Cu2TiTa3O11 in Cc
functional: r2SCAN+U
formation energy per atom: -2.62 eV per atom